compound, symmetry, system, theory, remark, result
Ta2Ba3O8, #166, "titanium-for-tantalum substitution (Ti_Ta), 1 in every 4 substituted", PBEsol+SOC, -, cell spin magnetic moment 0.999 μ_B; maximum spin magnetic moment on a single atom 0.277 μ_B; largest magnitude of the atomic orbital moment μ_L 0.050 μ_B
Cd3AsCl2Br, #6, "sulfur-for-chlorine substitution (S_Cl) (2-fold site), 1 in every 8 substituted", PBEsol, doubtful, cell spin magnetic moment 0.330 μ_B; maximum spin magnetic moment on a single atom 0.046 μ_B
In3SeF7, -, "neutral fluorine vacancy defect (Vac_F) (site 1 of 3) in a sheet, 33-atom simulation cell", WC, doubtful, cell spin magnetic moment 0.500 μ_B; maximum spin magnetic moment on a single atom 0.042 μ_B
hexagonal yttrium indate, #185, "cadmium-for-yttrium substitution (Cd_Y) (site 2 of 2), 1 in every 6 substituted", LDA, -, cell spin magnetic moment 0.999 μ_B; maximum spin magnetic moment on a single atom 0.134 μ_B
GaZn2NO2, #36, "lead-for-gallium substitution (Pb_Ga), 1 in every 6 substituted", HLE17, doubtful, cell spin magnetic moment 0.923 μ_B
VCa2O3, #71, "nitrogen-for-oxygen substitution (N_O) (site 1 of 2), 1 in every 24 substituted", PBEsol, -, cell spin magnetic moment 1 μ_B; maximum spin magnetic moment on a single atom 2.105 μ_B
AuFe4Zr, #216, -, HSE06, -, cell spin magnetic moment 40.61 μ_B; maximum spin magnetic moment on a single atom 2.974 μ_B
rocksalt cadmium monosulfide, -, "vanadium-for-cadmium substitution, V doping level: 6.25%", r2SCAN, "doubtful: the moment doesn't fit the electron count, so bands are partly filled on this k-mesh", cell spin magnetic moment 2.852 μ_B; maximum spin magnetic moment on a single atom 2.546 μ_B
MnV3O8, #5, "neutral vanadium vacancy defect (Va_V) (site 2 of 2), 24-atom simulation cell", HISS, not the ground state, cell spin magnetic moment 7 μ_B; maximum spin magnetic moment on a single atom 2.644 μ_B
cubic inverse perovskite Ca3GeO, -, "scandium-for-calcium substitution (Sc_Ca), 1 in every 24 substituted", AM05, doubtful, cell spin magnetic moment 0.177 μ_B; maximum spin magnetic moment on a single atom 0.048 μ_B
Co3C2Se2O10, #12, "neutral cobalt on the selenium site (Co_Se), 34-atom simulation cell", r2SCAN+rVV10, -, cell spin magnetic moment 21.01 μ_B; maximum spin magnetic moment on a single atom 2.639 μ_B
Al3In4P3As4, #8, "lead-for-indium substitution (Pb_In) (site 3 of 4), 1 in every 12 substituted", TM, doubtful, cell spin magnetic moment 0.327 μ_B; maximum spin magnetic moment on a single atom 0.042 μ_B
Ga2AlPSb2, I-4m2, "neutral Ga-on-Sb antisite, 30-atom cell", vdW-DF2, doubtful, cell spin magnetic moment 0.104 μ_B; maximum spin magnetic moment on a single atom 0.012 μ_B
Rb4CuSi2O7, P-1, "neutral O vacancy (site 4 of 4), 28-atom cell", r2SCAN, -, cell spin magnetic moment 2 μ_B; maximum spin magnetic moment on a single atom 0.617 μ_B
Zn5Mg3S5Te3, #156, "neutral oxygen interstitial (O_i), 48-atom simulation cell", r2SCAN, doubtful, cell spin magnetic moment 0.423 μ_B; maximum spin magnetic moment on a single atom 0.070 μ_B
cubic barium zirconium oxide, #221, "scandium-for-barium substitution (Sc_Ba), 1 in every 8 substituted", LDA, doubtful, cell spin magnetic moment 0.318 μ_B; maximum spin magnetic moment on a single atom 0.189 μ_B
2H-moly disulfide, -, "lanthanum-for-molybdenum substitution (La_Mo), 1 in every 8 substituted", r2SCAN+D3(BJ), doubtful, cell spin magnetic moment 2.875 μ_B; maximum spin magnetic moment on a single atom 0.452 μ_B
SnHfMg4O8, #216, "indium-for-tin substitution (In_Sn), 1 in every 4 substituted", r2SCAN+D3(BJ), -, cell spin magnetic moment 1 μ_B; maximum spin magnetic moment on a single atom 0.130 μ_B
cobaltic chloride, -, "neutral cobalt vacancy defect (Vac_Co) in a sheet, 32-atom simulation cell", HISS, -, cell spin magnetic moment 7 μ_B; maximum spin magnetic moment on a single atom 3.108 μ_B
rutile SnO2, P42/mnm, "P substituting for O, 12.5% P", PBEsol, -, cell spin magnetic moment 0.984 μ_B; maximum spin magnetic moment on a single atom 0.515 μ_B
Mo3S5Te, -, "I substituting for S (site 3 of 5) in a sheet, 1 in 15", LDA, "doubtful: the moment doesn't fit the electron count, so bands are partly filled on this k-mesh", cell spin magnetic moment 0.793 μ_B; maximum spin magnetic moment on a single atom 0.301 μ_B
3R beta-CuCNS, #160, "vanadium-for-copper substitution, V doping level: 25%", HSE06, -, cell spin magnetic moment 4 μ_B; maximum spin magnetic moment on a single atom 2.830 μ_B
MgPt3O6, Cmmm, "Sc substituting for Mg, 1 in 4", mBEEF, "doubtful: the moment doesn't fit the electron count, so bands are partly filled on this k-mesh", cell spin magnetic moment 0.850 μ_B; maximum spin magnetic moment on a single atom 0.058 μ_B
BeO, F-43m, "Cl substituting for O, 1 in 27", LDA, doubtful, cell spin magnetic moment 0.332 μ_B; maximum spin magnetic moment on a single atom 0.007 μ_B